Relaxed structures from a DFT study of the reaction O-H* + O-SiH(NMe2)2* → (O)2SiH(NMe2)* + HNMe2 (later ligand exchange; following O-H* + SiH(NMe2)3 → O-SiH(NMe2)2* + HNMe2; the grafted Si is bonded to one O of the surface) on hydroxylated α-Al2O3(0001), with 15.3 bridging OH per nm²

They can include metastable forms and reference structures, such as a clean host or a free molecule. Learned potentials proposed many of the starting structures, and made any amorphous part.

A slab (Al49C4H33N2O84Si), relaxed in r2SCAN+rVV10 with the first 35 atoms held:
173
Lattice="12.5758 0 0 -6.2879 10.891 0 0 0 25" pbc="T T F"
Al 0.001 0 6
Al 8.085 1.556 6
Al 3.594 3.112 6
Al -0.897 4.668 6
Al 7.187 6.224 6
Al 2.696 7.78 6
Al -1.796 9.335 6
O 11.002 0.59 6.137
O 1.299 1.069 6.137
O 3.871 1.453 6.137
O 6.511 2.146 6.137
O 9.383 2.625 6.137
O -0.621 3.009 6.137
O 2.019 3.702 6.137
O 4.892 4.181 6.137
O 7.464 4.565 6.137
O -2.472 5.258 6.137
O 0.401 5.737 6.137
O 2.972 6.121 6.137
O 5.612 6.814 6.137
O -4.091 7.293 6.137
O -1.519 7.677 6.137
O 1.121 8.369 6.137
O 3.994 8.848 6.137
O 6.565 9.233 6.137
O -3.37 9.925 6.137
O -0.498 10.404 6.137
O 2.074 10.789 6.137
Al 5.391 1.038 7.002
Al 0.899 2.594 7.002
Al 8.984 4.149 7.002
Al 4.492 5.705 7.002
Al 0.001 7.261 7.002
Al -4.491 8.817 7.002
Al 3.594 10.373 7.002
Al 2.696 0.519 7.28
Al 10.78 2.075 7.281
Al 6.289 3.631 7.281
Al 1.797 5.187 7.281
Al -2.694 6.743 7.28
Al 5.39 8.299 7.282
Al 0.899 9.855 7.28
O 4.276 0.065 8.278
O 6.79 0.559 8.278
O 9.599 0.934 8.279
O -0.215 1.621 8.28
O 2.299 2.114 8.275
O 5.108 2.489 8.277
O 7.87 3.177 8.281
O 10.382 3.672 8.277
O 0.616 4.046 8.279
O 3.377 4.736 8.284
O 5.89 5.227 8.276
O 8.7 5.601 8.279
O -1.113 6.287 8.279
O 1.401 6.783 8.278
O 4.203 7.153 8.286
O 6.969 7.845 8.279
O -3.094 8.339 8.276
O -0.282 8.711 8.278
O 2.479 9.403 8.279
O 4.993 9.894 8.278
O -4.775 10.269 8.278
Al 3.596 3.109 9.148
Al -0.896 4.666 9.148
Al 7.185 6.222 9.148
Al 0.002 -0.001 9.151
Al 8.087 1.555 9.153
Al 2.691 7.784 9.153
Al -1.796 9.333 9.152
Al 5.391 1.036 9.611
Al 0.899 2.594 9.609
Al 8.982 4.15 9.61
Al 4.484 5.706 9.615
Al -0.001 7.265 9.61
Al -4.492 8.82 9.609
Al 3.592 10.374 9.612
O 8.364 0.121 10.465
O 11.188 0.479 10.469
O 1.115 0.966 10.466
O 3.874 1.675 10.462
O 6.699 2.034 10.467
O 9.199 2.522 10.468
O -0.624 3.234 10.454
O 2.212 3.583 10.46
O 4.712 4.076 10.463
O 7.466 4.789 10.464
O -2.286 5.144 10.469
O 0.222 5.644 10.475
O 2.952 6.339 10.492
O 5.798 6.7 10.462
O 8.296 7.188 10.462
O -1.531 7.893 10.45
O 1.313 8.254 10.466
O 3.808 8.74 10.461
O 6.566 9.458 10.463
O -3.186 9.813 10.468
O -0.685 10.297 10.461
Al 2.701 0.516 11.384
Al 10.783 2.078 11.384
Al 6.294 3.629 11.384
Al 1.799 5.163 11.4
Al -2.701 6.741 11.374
Al 5.395 8.301 11.382
Al 0.898 9.854 11.389
Al 12.557 0.025 11.724
Al 8.067 1.574 11.728
Al 3.58 3.128 11.717
Al -0.905 4.685 11.717
Al 7.163 6.245 11.718
Al 2.677 7.789 11.725
Al -1.808 9.356 11.728
O 0.637 4.214 12.536
H -0.592 6.878 12.526
O 4.235 7.321 12.535
O -0.264 8.895 12.523
O 6.935 0.449 12.597
O 9.612 1.106 12.57
O -0.415 1.551 12.627
O 2.458 2 12.616
H 0.337 2.169 12.64
O 5.12 2.658 12.568
O 7.668 3.1 12.63
O -2.029 3.564 12.619
O 3.181 4.653 12.611
O 6.046 5.112 12.614
H 3.923 5.28 12.626
O 8.707 5.772 12.572
O -1.306 6.225 12.617
O 6.77 7.768 12.625
O -2.944 8.224 12.601
H 7.522 8.384 12.642
O 2.286 9.316 12.624
O 5.143 9.783 12.608
H 3.041 9.928 12.644
O -4.767 10.438 12.57
O -2.219 10.877 12.628
H 4.836 0.584 12.652
H 8.422 3.714 12.652
O 1.573 6.7 12.751
H 7.255 0.131 13.444
H 2.883 1.695 13.422
H -1.607 3.258 13.425
H 0.876 4.462 13.45
H 6.46 4.817 13.429
H -2.569 7.972 13.447
H 0.052 8.733 13.433
H 5.53 9.481 13.433
H 9.771 1.372 13.475
H 5.285 2.923 13.471
H 8.844 6.077 13.468
H 4.401 7.484 13.462
H -4.605 10.712 13.472
Si 1.585 6.724 14.379
H -0.927 5.148 14.885
H 2.948 7.018 14.884
H -1.3 7.123 14.941
N 0.593 8.027 15.007
N 1.17 5.181 15.069
H 2.256 9.296 15.221
H 3.209 4.716 15.293
H 2.122 3.33 15.36
H -0.194 3.634 15.414
H -1.297 8.822 15.436
C -0.141 4.727 15.511
C -0.759 7.869 15.522
H 0.693 10.047 15.57
C 2.239 4.381 15.655
C 1.281 9.126 15.676
H -0.343 4.973 16.561
H -0.779 7.57 16.579
H 2.229 4.432 16.753
H 1.413 8.944 16.752

A slab (Al49C2H26NO84Si), relaxed in r2SCAN+rVV10 with the first 35 atoms held:
163
Lattice="12.5758 0 0 -6.2879 10.891 0 0 0 25" pbc="T T F"
Al 0.001 0 6
Al 8.085 1.556 6
Al 3.594 3.112 6
Al -0.897 4.668 6
Al 7.187 6.224 6
Al 2.696 7.78 6
Al -1.796 9.335 6
O 11.002 0.59 6.137
O 1.299 1.069 6.137
O 3.871 1.453 6.137
O 6.511 2.146 6.137
O 9.383 2.625 6.137
O -0.621 3.009 6.137
O 2.019 3.702 6.137
O 4.892 4.181 6.137
O 7.464 4.565 6.137
O -2.472 5.258 6.137
O 0.401 5.737 6.137
O 2.972 6.121 6.137
O 5.612 6.814 6.137
O -4.091 7.293 6.137
O -1.519 7.677 6.137
O 1.121 8.369 6.137
O 3.994 8.848 6.137
O 6.565 9.233 6.137
O -3.37 9.925 6.137
O -0.498 10.404 6.137
O 2.074 10.789 6.137
Al 5.391 1.038 7.002
Al 0.899 2.594 7.002
Al 8.984 4.149 7.002
Al 4.492 5.705 7.002
Al 0.001 7.261 7.002
Al -4.491 8.817 7.002
Al 3.594 10.373 7.002
Al 2.696 0.52 7.281
Al 10.778 2.074 7.279
Al 6.289 3.631 7.282
Al 1.799 5.187 7.28
Al -2.696 6.742 7.279
Al 5.391 8.298 7.281
Al 0.9 9.856 7.28
O 4.278 0.067 8.283
O 6.789 0.559 8.278
O 9.597 0.931 8.277
O -0.214 1.619 8.275
O 2.299 2.117 8.283
O 5.107 2.49 8.282
O 7.867 3.176 8.278
O 10.378 3.671 8.269
O 0.617 4.047 8.281
O 3.375 4.732 8.287
O 5.887 5.224 8.279
O 8.697 5.601 8.276
O -1.115 6.29 8.276
O 1.401 6.784 8.282
O 4.202 7.152 8.282
O 6.973 7.846 8.275
O -3.088 8.341 8.277
O -0.279 8.712 8.284
O 2.475 9.399 8.282
O 4.992 9.893 8.276
O -4.771 10.27 8.275
Al -0.908 4.663 9.14
Al -6.284 10.889 9.145
Al 8.085 1.555 9.153
Al 3.602 3.107 9.161
Al 7.187 6.223 9.155
Al 2.697 7.781 9.155
Al -1.794 9.338 9.154
Al 5.395 1.038 9.619
Al 0.891 2.59 9.607
Al 8.971 4.149 9.612
Al 4.493 5.701 9.613
Al -0.008 7.271 9.604
Al -4.484 8.816 9.607
Al 3.591 10.374 9.61
O -0.638 3.231 10.434
O 5.8 6.713 10.444
O 6.574 9.467 10.448
O 8.362 0.115 10.463
O 11.189 0.477 10.462
O 1.118 0.97 10.464
O 3.878 1.678 10.476
O 6.692 2.035 10.472
O 9.197 2.516 10.456
O 2.214 3.585 10.478
O 4.687 4.081 10.489
O 7.46 4.787 10.461
O -2.291 5.148 10.459
O 0.205 5.647 10.454
O 2.963 6.324 10.49
O 8.302 7.188 10.46
O -1.52 7.901 10.464
O 1.308 8.233 10.495
O 3.807 8.737 10.457
O -3.179 9.815 10.466
O -0.674 10.293 10.472
Al 1.752 5.158 11.312
Al 2.704 0.515 11.386
Al 10.776 2.073 11.379
Al 6.291 3.639 11.42
Al -2.701 6.744 11.388
Al 5.417 8.312 11.351
Al 0.914 9.846 11.396
Al -0.016 0.032 11.718
Al 8.061 1.58 11.722
Al -0.943 4.686 11.711
Al 7.169 6.232 11.734
Al 2.692 7.781 11.738
Al -1.806 9.352 11.726
Al 3.584 3.132 11.753
O 0.6 4.208 12.488
O 8.714 5.762 12.55
O 4.28 7.336 12.539
O 6.943 0.43 12.606
O 9.606 1.095 12.561
O -0.421 1.553 12.617
O 2.457 1.985 12.622
H 0.325 2.177 12.627
O 5.115 2.671 12.61
O 7.659 3.091 12.615
O -2.052 3.553 12.604
O 6.057 5.111 12.61
H 5.164 5.48 12.634
O -1.321 6.213 12.619
H -0.592 6.854 12.639
O 6.78 7.779 12.601
O -2.945 8.229 12.602
H 7.545 8.377 12.626
O -0.262 8.85 12.575
O 2.289 9.305 12.629
O 5.153 9.784 12.598
O -4.764 10.438 12.56
O -2.207 10.871 12.633
H 4.832 0.598 12.667
H 8.386 3.73 12.681
O 3.187 4.608 12.748
H 3.038 9.926 12.654
O 1.733 6.601 12.787
H 2.879 1.669 13.424
H -1.65 3.273 13.43
H 4.45 7.646 13.429
H -2.594 7.94 13.446
H 5.568 9.49 13.413
H 7.322 0.175 13.451
H 9.771 1.361 13.465
H 5.338 3.073 13.453
H 0.745 4.322 13.456
H 8.836 5.943 13.481
H -0.099 9.126 13.478
H -4.601 10.689 13.469
Si 2.6 5.669 13.81
H 3.602 6.322 14.69
N 1.492 4.888 14.922
H 0.111 6.46 14.976
H 2.766 3.244 15.184
C 0.596 5.767 15.664
C 2.094 3.872 15.774
H 1.32 3.228 16.203
H -0.183 5.176 16.156
H 1.119 6.342 16.444
H 2.671 4.306 16.605

A slab (Al49C2H26NO84Si), relaxed in r2SCAN+rVV10 with the first 35 atoms held:
163
Lattice="12.5758 0 0 -6.2879 10.891 0 0 0 25" pbc="T T F"
Al 0.001 0 6
Al 8.085 1.556 6
Al 3.594 3.112 6
Al -0.897 4.668 6
Al 7.187 6.224 6
Al 2.696 7.78 6
Al -1.796 9.335 6
O 11.002 0.59 6.137
O 1.299 1.069 6.137
O 3.871 1.453 6.137
O 6.511 2.146 6.137
O 9.383 2.625 6.137
O -0.621 3.009 6.137
O 2.019 3.702 6.137
O 4.892 4.181 6.137
O 7.464 4.565 6.137
O -2.472 5.258 6.137
O 0.401 5.737 6.137
O 2.972 6.121 6.137
O 5.612 6.814 6.137
O -4.091 7.293 6.137
O -1.519 7.677 6.137
O 1.121 8.369 6.137
O 3.994 8.848 6.137
O 6.565 9.233 6.137
O -3.37 9.925 6.137
O -0.498 10.404 6.137
O 2.074 10.789 6.137
Al 5.391 1.038 7.002
Al 0.899 2.594 7.002
Al 8.984 4.149 7.002
Al 4.492 5.705 7.002
Al 0.001 7.261 7.002
Al -4.491 8.817 7.002
Al 3.594 10.373 7.002
Al 2.696 0.52 7.282
Al 10.779 2.073 7.279
Al 6.288 3.63 7.281
Al 1.799 5.187 7.281
Al -2.695 6.743 7.278
Al 5.39 8.299 7.281
Al 0.901 9.855 7.281
O 4.279 0.068 8.283
O 6.789 0.561 8.279
O 9.597 0.932 8.277
O -0.214 1.619 8.276
O 2.298 2.116 8.283
O 5.108 2.491 8.285
O 7.866 3.177 8.281
O 10.376 3.671 8.27
O 0.618 4.046 8.281
O 3.378 4.728 8.286
O 5.888 5.223 8.279
O 8.696 5.6 8.274
O -1.116 6.29 8.275
O 1.401 6.783 8.279
O 4.204 7.15 8.283
O 6.972 7.847 8.274
O -3.088 8.342 8.275
O -0.279 8.713 8.282
O 2.474 9.399 8.281
O 4.992 9.894 8.275
O -4.771 10.271 8.277
Al -0.906 4.664 9.138
Al 7.185 6.226 9.142
Al 8.087 1.554 9.154
Al 3.6 3.105 9.162
Al 2.696 7.781 9.161
Al -1.791 9.338 9.152
Al -6.287 10.889 9.153
Al 5.394 1.038 9.619
Al 0.89 2.588 9.609
Al 8.973 4.149 9.608
Al 4.49 5.705 9.614
Al -0.001 7.27 9.603
Al -4.485 8.825 9.606
Al 3.591 10.37 9.612
O -0.643 3.229 10.433
O 5.809 6.707 10.449
O 8.315 7.191 10.447
O 3.804 8.735 10.45
O 8.361 0.119 10.463
O 11.188 0.477 10.462
O 1.116 0.97 10.469
O 3.878 1.682 10.474
O 6.692 2.039 10.477
O 9.19 2.521 10.463
O 2.213 3.584 10.48
O 4.692 4.087 10.497
O 7.461 4.793 10.464
O -2.295 5.149 10.457
O 0.2 5.644 10.452
O 2.954 6.309 10.478
O -1.514 7.904 10.459
O 1.312 8.226 10.494
O 6.573 9.467 10.45
O -3.175 9.817 10.467
O -0.668 10.295 10.473
Al 1.745 5.156 11.322
Al 2.703 0.52 11.385
Al 10.774 2.069 11.378
Al 6.289 3.645 11.398
Al -2.686 6.75 11.376
Al 5.407 8.319 11.377
Al 0.927 9.835 11.394
Al 12.558 0.024 11.734
Al 8.055 1.58 11.728
Al -0.949 4.682 11.707
Al 7.196 6.267 11.702
Al 2.718 7.76 11.75
Al -1.798 9.357 11.722
Al 3.576 3.146 11.76
O 0.585 4.199 12.489
O 6.95 0.427 12.62
O 9.599 1.105 12.563
O -0.426 1.553 12.62
O 2.463 1.984 12.624
H 0.316 2.182 12.63
O 5.123 2.674 12.588
O 7.652 3.11 12.63
O 10.512 3.554 12.601
O 6.03 5.171 12.593
O 8.719 5.772 12.559
O -1.319 6.213 12.615
H 4.655 6.468 12.62
H -0.582 6.845 12.635
O 4.297 7.369 12.554
O 6.807 7.79 12.589
O -2.931 8.229 12.602
H 7.556 8.408 12.616
O -0.258 8.851 12.573
O 2.297 9.295 12.619
O 5.127 9.788 12.577
O -4.758 10.438 12.56
O -2.2 10.874 12.633
H 4.845 0.592 12.652
H 8.411 3.718 12.66
H 3.063 9.894 12.652
O 3.152 4.603 12.758
O 1.728 6.596 12.784
H 7.359 0.149 13.443
H 2.877 1.651 13.424
H -1.662 3.275 13.427
H -2.551 7.944 13.436
H 5.381 9.409 13.422
H 9.783 1.345 13.47
H 5.317 2.919 13.492
H 0.717 4.34 13.457
H 6.354 4.941 13.466
H 8.873 6.045 13.463
H -0.089 9.125 13.475
H -4.603 10.66 13.477
Si 2.578 5.666 13.83
H 3.603 6.287 14.694
N 1.429 4.911 14.923
H 0.142 6.561 14.966
H 2.639 3.224 15.195
C 0.541 5.81 15.648
C 1.975 3.867 15.776
H -0.303 5.25 16.065
H 1.17 3.242 16.176
H 1.049 6.319 16.482
H 2.543 4.271 16.628

A slab (Al49C2H26NO84Si), relaxed in r2SCAN+rVV10 with the first 35 atoms held:
163
Lattice="12.5758 0 0 -6.2879 10.891 0 0 0 25" pbc="T T F"
Al 0.001 0 6
Al 8.085 1.556 6
Al 3.594 3.112 6
Al -0.897 4.668 6
Al 7.187 6.224 6
Al 2.696 7.78 6
Al -1.796 9.335 6
O 11.002 0.59 6.137
O 1.299 1.069 6.137
O 3.871 1.453 6.137
O 6.511 2.146 6.137
O 9.383 2.625 6.137
O -0.621 3.009 6.137
O 2.019 3.702 6.137
O 4.892 4.181 6.137
O 7.464 4.565 6.137
O -2.472 5.258 6.137
O 0.401 5.737 6.137
O 2.972 6.121 6.137
O 5.612 6.814 6.137
O -4.091 7.293 6.137
O -1.519 7.677 6.137
O 1.121 8.369 6.137
O 3.994 8.848 6.137
O 6.565 9.233 6.137
O -3.37 9.925 6.137
O -0.498 10.404 6.137
O 2.074 10.789 6.137
Al 5.391 1.038 7.002
Al 0.899 2.594 7.002
Al 8.984 4.149 7.002
Al 4.492 5.705 7.002
Al 0.001 7.261 7.002
Al -4.491 8.817 7.002
Al 3.594 10.373 7.002
Al 2.695 0.518 7.279
Al 10.779 2.075 7.282
Al 6.29 3.63 7.279
Al 1.796 5.189 7.281
Al -2.694 6.742 7.28
Al 5.389 8.299 7.281
Al 0.9 9.854 7.282
O 4.276 0.064 8.278
O 6.79 0.558 8.28
O 9.598 0.934 8.28
O -0.218 1.626 8.286
O 2.297 2.115 8.275
O 5.109 2.486 8.273
O 7.871 3.175 8.281
O 10.386 3.666 8.282
O 0.612 4.045 8.284
O 3.374 4.732 8.28
O 5.89 5.226 8.273
O 8.7 5.599 8.276
O -1.111 6.289 8.283
O 1.4 6.785 8.282
O 4.208 7.157 8.278
O 6.968 7.845 8.277
O -3.095 8.339 8.273
O -0.282 8.714 8.278
O 2.478 9.402 8.283
O 4.991 9.896 8.28
O -4.778 10.269 8.276
Al 3.6 3.106 9.137
Al 7.187 6.221 9.147
Al -1.798 9.332 9.146
Al 12.574 0 9.154
Al 8.089 1.553 9.155
Al -0.901 4.667 9.162
Al 2.699 7.786 9.164
Al 5.393 1.033 9.609
Al 0.89 2.59 9.609
Al 8.982 4.146 9.614
Al 4.495 5.706 9.605
Al -0.001 7.268 9.611
Al -4.503 8.821 9.605
Al 3.593 10.375 9.62
O 4.709 4.066 10.445
O -1.53 7.906 10.447
O 8.362 0.121 10.469
O 11.185 0.489 10.476
O 1.108 0.962 10.46
O 3.867 1.673 10.451
O 6.697 2.031 10.467
O 9.203 2.523 10.475
O -0.595 3.246 10.506
O 2.187 3.583 10.47
O 7.458 4.787 10.459
O -2.282 5.138 10.459
O 0.226 5.632 10.476
O 2.974 6.351 10.453
O 5.794 6.7 10.462
O 8.286 7.187 10.45
O 1.304 8.252 10.48
O 3.802 8.745 10.474
O 6.558 9.458 10.461
O -3.191 9.816 10.455
O -0.685 10.297 10.469
Al 1.827 5.194 11.326
Al 2.687 0.512 11.37
Al 10.788 2.09 11.411
Al 6.29 3.625 11.383
Al -2.721 6.74 11.352
Al 5.386 8.3 11.391
Al 0.902 9.848 11.39
Al 12.547 0.021 11.727
Al 8.066 1.574 11.728
Al 3.581 3.115 11.698
Al 7.149 6.241 11.72
Al -1.829 9.357 11.715
Al -0.89 4.711 11.755
Al 2.666 7.78 11.766
O 3.181 4.647 12.546
O 8.692 5.761 12.55
O 6.935 0.437 12.608
H 4.819 0.601 12.643
O 9.608 1.117 12.581
O -0.415 1.542 12.643
O 2.436 1.999 12.588
O 5.11 2.647 12.561
O 7.657 3.097 12.626
O -2.015 3.577 12.632
H 8.405 3.719 12.65
O 6.027 5.105 12.604
H 3.909 5.286 12.62
O -1.37 6.267 12.56
H -0.704 6.975 12.578
O 4.232 7.317 12.552
O 6.764 7.766 12.621
O -2.978 8.238 12.582
H 7.525 8.371 12.639
O -0.289 8.856 12.563
O 2.262 9.315 12.64
O 5.134 9.781 12.608
O -4.77 10.438 12.558
O -2.226 10.881 12.62
H 0.36 2.124 12.704
O 1.615 6.634 12.669
H 3.023 9.921 12.665
O 0.599 4.439 12.822
H 7.313 0.155 13.444
H 2.842 1.671 13.395
H 6.417 4.825 13.436
H -2.625 7.953 13.428
H 5.506 9.496 13.445
H 9.765 1.374 13.489
H 5.258 2.916 13.468
H -1.607 3.306 13.459
H 8.888 5.998 13.455
H 4.389 7.478 13.482
H -0.115 9.074 13.479
H -4.594 10.662 13.471
Si 1.085 5.635 13.854
H 2.58 3.241 14.578
H 0.026 6.369 14.583
H 3.944 4.201 15.183
N 2.044 5.148 15.189
C 2.872 3.977 15.32
H 1.57 6.945 16.163
H 2.749 3.544 16.321
C 2.233 6.085 16.275
H 3.267 6.461 16.313
H 2.022 5.616 17.245

A slab (Al49C2H26NO84Si), relaxed in r2SCAN+rVV10 with the first 35 atoms held:
163
Lattice="12.5758 0 0 -6.2879 10.891 0 0 0 25" pbc="T T F"
Al 0.001 0 6
Al 8.085 1.556 6
Al 3.594 3.112 6
Al -0.897 4.668 6
Al 7.187 6.224 6
Al 2.696 7.78 6
Al -1.796 9.335 6
O 11.002 0.59 6.137
O 1.299 1.069 6.137
O 3.871 1.453 6.137
O 6.511 2.146 6.137
O 9.383 2.625 6.137
O -0.621 3.009 6.137
O 2.019 3.702 6.137
O 4.892 4.181 6.137
O 7.464 4.565 6.137
O -2.472 5.258 6.137
O 0.401 5.737 6.137
O 2.972 6.121 6.137
O 5.612 6.814 6.137
O -4.091 7.293 6.137
O -1.519 7.677 6.137
O 1.121 8.369 6.137
O 3.994 8.848 6.137
O 6.565 9.233 6.137
O -3.37 9.925 6.137
O -0.498 10.404 6.137
O 2.074 10.788 6.137
Al 5.39 1.038 7.002
Al 0.899 2.594 7.002
Al 8.984 4.149 7.002
Al 4.492 5.705 7.002
Al 0.001 7.261 7.002
Al -4.49 8.817 7.002
Al 3.594 10.373 7.002
Al 2.696 0.52 7.282
Al 10.778 2.074 7.279
Al 6.289 3.631 7.283
Al 1.799 5.187 7.28
Al -2.696 6.742 7.28
Al 5.391 8.298 7.281
Al 0.9 9.856 7.281
O 4.278 0.068 8.284
O 6.789 0.559 8.278
O 9.597 0.931 8.277
O -0.214 1.619 8.275
O 2.299 2.118 8.283
O 5.107 2.49 8.282
O 7.867 3.176 8.278
O 10.378 3.671 8.269
O 0.617 4.047 8.281
O 3.375 4.732 8.287
O 5.887 5.224 8.279
O 8.697 5.601 8.276
O -1.115 6.29 8.276
O 1.401 6.783 8.283
O 4.202 7.153 8.282
O 6.973 7.846 8.276
O -3.088 8.341 8.277
O -0.279 8.712 8.284
O 2.475 9.399 8.283
O 4.992 9.893 8.276
O -4.771 10.27 8.275
Al -0.908 4.663 9.14
Al -6.284 10.889 9.145
Al 8.085 1.556 9.153
Al 3.602 3.107 9.161
Al 7.187 6.223 9.156
Al 2.697 7.781 9.155
Al -1.793 9.338 9.155
Al 5.395 1.038 9.619
Al 0.892 2.59 9.607
Al 8.971 4.149 9.613
Al 4.494 5.702 9.613
Al -0.007 7.271 9.605
Al -4.484 8.816 9.607
Al 3.59 10.374 9.61
O -0.638 3.231 10.435
O 5.8 6.714 10.445
O 6.574 9.467 10.448
O 8.361 0.115 10.463
O 11.189 0.477 10.462
O 1.118 0.97 10.464
O 3.878 1.678 10.477
O 6.692 2.035 10.472
O 9.197 2.516 10.456
O 2.214 3.585 10.478
O 4.687 4.081 10.488
O 7.46 4.788 10.461
O -2.291 5.148 10.459
O 0.205 5.647 10.454
O 2.963 6.324 10.489
O 8.302 7.188 10.46
O -1.52 7.901 10.464
O 1.309 8.233 10.495
O 3.807 8.737 10.457
O -3.179 9.815 10.468
O -0.674 10.293 10.472
Al 1.752 5.158 11.312
Al 2.704 0.516 11.386
Al 10.776 2.073 11.378
Al 6.29 3.64 11.42
Al -2.7 6.744 11.388
Al 5.417 8.312 11.352
Al 0.914 9.846 11.396
Al -0.016 0.032 11.717
Al 8.061 1.58 11.722
Al -0.943 4.686 11.711
Al 7.17 6.232 11.735
Al 2.692 7.782 11.738
Al -1.806 9.352 11.727
Al 3.583 3.132 11.754
O 0.6 4.209 12.489
O 8.716 5.762 12.55
O 4.28 7.336 12.539
O 6.943 0.43 12.606
O 9.605 1.095 12.562
O -0.421 1.552 12.617
O 2.458 1.985 12.623
H 0.325 2.177 12.627
O 5.114 2.673 12.61
O 7.659 3.091 12.615
O -2.051 3.552 12.605
O 6.057 5.111 12.61
H 5.165 5.482 12.634
O -1.32 6.214 12.619
H -0.591 6.854 12.637
O 6.78 7.779 12.602
O -2.945 8.228 12.603
H 7.545 8.378 12.627
O -0.263 8.85 12.575
O 2.288 9.305 12.631
O 5.153 9.784 12.598
O -4.765 10.439 12.562
O -2.207 10.871 12.633
H 4.833 0.597 12.667
H 8.385 3.73 12.681
O 3.185 4.609 12.747
H 3.036 9.927 12.656
O 1.733 6.603 12.785
H 2.882 1.668 13.424
H -1.646 3.27 13.428
H 4.451 7.648 13.428
H -2.591 7.939 13.446
H 5.569 9.49 13.413
H 7.319 0.178 13.452
H 9.768 1.366 13.465
H 5.338 3.075 13.453
H 0.745 4.321 13.457
H 8.841 5.94 13.481
H -0.098 9.124 13.478
H -4.604 10.696 13.469
Si 2.599 5.67 13.809
H 3.601 6.32 14.69
N 1.487 4.896 14.922
H 0.105 6.468 14.952
H 2.768 3.262 15.21
C 0.585 5.781 15.65
C 2.091 3.893 15.789
H -0.2 5.194 16.139
H 1.318 3.251 16.222
H 1.101 6.362 16.43
H 2.661 4.341 16.617

A slab (Al49C2H26NO84Si), relaxed in r2SCAN+rVV10 with the first 35 atoms held:
163
Lattice="12.5758 0 0 -6.2879 10.891 0 0 0 25" pbc="T T F"
Al 0.001 0 6
Al 8.085 1.556 6
Al 3.594 3.112 6
Al -0.897 4.668 6
Al 7.187 6.224 6
Al 2.696 7.78 6
Al -1.796 9.335 6
O 11.002 0.59 6.137
O 1.299 1.069 6.137
O 3.871 1.453 6.137
O 6.511 2.146 6.137
O 9.383 2.625 6.137
O -0.621 3.009 6.137
O 2.019 3.702 6.137
O 4.892 4.181 6.137
O 7.464 4.565 6.137
O -2.472 5.258 6.137
O 0.401 5.737 6.137
O 2.972 6.121 6.137
O 5.612 6.814 6.137
O -4.091 7.293 6.137
O -1.519 7.677 6.137
O 1.121 8.369 6.137
O 3.994 8.848 6.137
O 6.565 9.233 6.137
O -3.37 9.925 6.137
O -0.498 10.404 6.137
O 2.074 10.789 6.137
Al 5.391 1.038 7.002
Al 0.899 2.594 7.002
Al 8.984 4.149 7.002
Al 4.492 5.705 7.002
Al 0.001 7.261 7.002
Al -4.49 8.817 7.002
Al 3.594 10.373 7.002
Al 2.695 0.52 7.279
Al 10.781 2.074 7.28
Al 6.289 3.632 7.282
Al 1.798 5.187 7.281
Al -2.694 6.742 7.281
Al 5.389 8.297 7.284
Al 0.9 9.855 7.279
O 4.274 0.067 8.275
O 6.791 0.563 8.275
O 9.601 0.935 8.276
O -0.214 1.615 8.276
O 2.298 2.111 8.274
O 5.106 2.49 8.278
O 7.869 3.182 8.281
O 10.38 3.679 8.28
O 0.618 4.041 8.271
O 3.377 4.736 8.283
O 5.891 5.227 8.279
O 8.703 5.603 8.287
O -1.117 6.288 8.28
O 1.399 6.782 8.28
O 4.203 7.153 8.29
O 6.971 7.842 8.284
O -3.091 8.337 8.279
O -0.286 8.711 8.275
O 2.479 9.401 8.28
O 4.992 9.89 8.278
O -4.774 10.264 8.28
Al 8.091 1.56 9.147
Al -0.886 4.664 9.141
Al -1.794 9.338 9.137
Al 3.592 3.111 9.15
Al 7.184 6.22 9.156
Al 2.691 7.782 9.164
Al 6.29 10.885 9.151
Al 5.389 1.048 9.606
Al 0.898 2.586 9.608
Al 8.986 4.159 9.616
Al 4.478 5.708 9.622
Al -0.002 7.254 9.611
Al -4.496 8.814 9.615
Al 3.594 10.365 9.61
O -0.642 3.217 10.431
O 2.211 3.579 10.45
O -0.683 10.306 10.445
O 8.366 0.129 10.452
O 11.187 0.468 10.463
O 1.114 0.957 10.464
O 3.874 1.675 10.463
O 6.697 2.04 10.468
O 9.198 2.526 10.464
O 4.711 4.077 10.465
O 7.471 4.794 10.471
O -2.281 5.159 10.502
O 0.209 5.619 10.451
O 2.944 6.34 10.495
O 5.794 6.698 10.475
O 8.308 7.191 10.48
O -1.516 7.894 10.471
O 1.297 8.266 10.456
O 3.795 8.736 10.471
O 6.56 9.448 10.468
O -3.184 9.812 10.464
Al 2.699 0.519 11.389
Al 10.78 2.059 11.378
Al 6.291 3.636 11.392
Al 1.786 5.155 11.405
Al -2.674 6.75 11.408
Al 5.37 8.288 11.399
Al 0.913 9.87 11.35
Al 12.556 0.009 11.722
Al 8.064 1.585 11.72
Al 3.575 3.135 11.719
Al -0.912 4.649 11.699
Al 7.177 6.25 11.728
Al -1.813 9.361 11.693
Al 2.629 7.773 11.754
O 0.63 4.15 12.494
O -0.26 8.911 12.541
O 6.946 0.445 12.604
H 4.821 0.606 12.647
O 9.603 1.095 12.56
O -0.421 1.534 12.617
O 2.456 1.992 12.602
H 0.322 2.165 12.63
O 5.116 2.662 12.572
O 7.669 3.102 12.631
O -2.036 3.54 12.613
O 3.158 4.653 12.61
O 6.057 5.116 12.618
O 8.732 5.788 12.59
O 4.186 7.313 12.571
O 6.756 7.764 12.636
O -2.899 8.214 12.616
O 2.262 9.322 12.618
O 5.132 9.775 12.607
H 3.036 9.911 12.64
O -4.765 10.424 12.571
O -2.207 10.868 12.622
H 8.427 3.709 12.659
H 3.883 5.298 12.655
O -1.192 6.191 12.704
O 1.461 6.691 12.658
H 7.486 8.405 12.653
H 7.376 0.15 13.411
H 2.832 1.731 13.446
H -1.614 3.241 13.423
H 6.451 4.824 13.443
H -0.169 9.321 13.402
H 5.498 9.492 13.448
H 9.776 1.352 13.465
H 5.269 2.933 13.476
H 0.705 4.369 13.458
H 8.848 6.08 13.495
H 4.33 7.515 13.495
H -2.539 8.009 13.481
H -4.609 10.703 13.473
Si 0.109 6.696 13.56
H -0.16 7.782 14.548
N 0.405 5.415 14.777
H 2.477 5.677 14.877
H -1.634 5.005 15.054
C -0.736 5.184 15.65
C 1.622 5.629 15.552
H 1.776 4.794 16.243
H 1.58 6.553 16.154
H -0.561 4.309 16.285
H -0.936 6.04 16.318
